Simulation summary

With r2SCAN+rVV10, we obtain for CrMoSe4 in No. 187 a normalized volume derivative of the magnetic moment, (V/M)(dM/dV) of 0.42 and a hydrostatic bulk modulus of 31.5 GPa.
Calculations on WFeB in No. 62 with r2SCAN yield a plasma frequency of 3.42 eV, an RMS Fermi velocity of 2.83 ×10⁵ m/s, a figure of merit ρ_0λ of 12.9 ×10⁻¹⁶ Ω m², an ω_p,min of 3.23 eV, a largest intraband plasma frequency of 3.71 eV and an electrical resistivity times electron mean free path (ρ·λ) for transport along the best axis of 11.0 ×10⁻¹⁶ Ω m².
With r2SCAN+rVV10, we obtain for KTlSnSe2 in No. 12 a volume per atom of 33 Å³ per atom.
Calculations on Ba2Pt4ZnSn3 in No. 115 with r2SCAN yield an ε_1 at 633 nm of -5.7 and an optical dielectric constant (imaginary part, 633 nm) of 15.
With r2SCAN, we obtain for Zr2Ag3In3 in No. 47 an ε″ (interband, 3 eV) of 15 and an ε″ (interband, 5 eV) of 11.
With r2SCAN+rVV10 shifted to the HSE06 gap, we obtain for C16H14CaN2O4 in No. 15 a direct optical absorption onset E_onset at 1 μm⁻¹ of 3.62 eV, a calculated absorption threshold measured from the band-gap energy of 0.00 eV, a direct optical absorption onset E_onset at 10 μm⁻¹ of 3.65 eV, a direct contribution to the absorption coefficient at 589 nm of 0.00 per μm and an ideal solar cell efficiency η (thickness L = 0.5 μm, direct absorption) of 0.8 %.
With r2SCAN, we obtain for La5MgIr3O16 in No. 2 an electron effective mass of 23.00 m_e.
Calculations on SrGa2Al2 in I4/mmm with r2SCAN yield a formation energy of -0.4 eV/atom.
With r2SCAN, we obtain for AcPuO4(OH)2 in No. 2 an E above hull of 25 meV atom⁻¹, a cohesive energy per atom of 5.20 eV/atom, a ρ_calc of 7.47 g/cm³ and a formation energy with SOC of -2.404 eV/atom.
With r2SCAN+U shifted to the HSE06 gap, we obtain for LiCr3O8 in No. 12 a refractive index at 589 nm for light polarized along c of 2.35, a refractive index (589 nm, nearly ⊥ bc plane) of 2.40 and a n(589 nm) at 8° from the b axis of 2.44.
Calculations on Li7AsN4 in No. 137 with r2SCAN yield an EFG V_zz (As) of 0.57 ×10²¹ V/m², a quadrupole asymmetry parameter for arsenic of 0.00, a magnitude of C_Q(As) of 4.28 MHz, a highest pure quadrupole resonance frequency of arsenic of 2.14 MHz, an EFG V_zz (N) of 6.17 ×10²¹ V/m² and a quadrupole asymmetry parameter for nitrogen of 0.28.
With r2SCAN+rVV10, we obtain for C8H14ClN3O4 in No. 2 a number of electrons in occupied 2p states per C atom of 2.6, a centre of gravity of the occupied C 2p states with respect to the top of the valence band of -4.87 eV, a number of electrons in occupied 1s states per H atom of 0.6, a centre of gravity of the occupied H 1s states with respect to the top of the valence band of -4.81 eV, a number of electrons in occupied 2p states per O atom of 4.6 and a centre of gravity of the occupied O 2p states with respect to the top of the valence band of -3.28 eV.
With r2SCAN+rVV10, we obtain for PbSiSe3 in C2/m a mean atoms-in-molecules (AIM) basin volume for Pb of 29.1 Å³, a mean atoms-in-molecules (AIM) basin volume for Si of 8.2 Å³ and a mean atoms-in-molecules (AIM) basin volume for Se of 33.6 Å³.
Calculations on MoS2 in No. 187 with r2SCAN+rVV10 shifted to the HSE06 gap yield an index of refraction at 589 nm for light polarized perpendicular to the c-axis of 4.90 and a refractive index at 589 nm for light polarized along c of 3.04. Measurements on MoS2 (hexagonal, P63/mmc) find a refractive index of 4.7 (at 589 nm, single value for anisotropic crystal). Measurements on MoS2 (molybdenite, P63/mmc) find a refractive index of 4.336 (in the basal plane).
With r2SCAN, we obtain for Ni5Zn4 in No. 139 an ε″ (interband, 0.5 eV) of 102, an ε″ (interband, 0.75 eV) of 77, an ε″ (interband, 1 eV) of 60, an ε″ (interband, 1.25 eV) of 47, an ε″ (interband, 1.5 eV) of 33 and an ε″ (interband, 2 eV) of 16.
With r2SCAN, we obtain for YRuIrGa2 in No. 119 a plasma frequency of 2.35 eV, an RMS Fermi velocity of 3.97 ×10⁵ m/s, a figure of merit ρ_0λ of 37.2 ×10⁻¹⁶ Ω m², an ω_p,min of 1.86 eV, a largest intraband plasma frequency of 2.56 eV and an electrical resistivity times electron mean free path (ρ·λ) for transport along the best axis of 31.0 ×10⁻¹⁶ Ω m².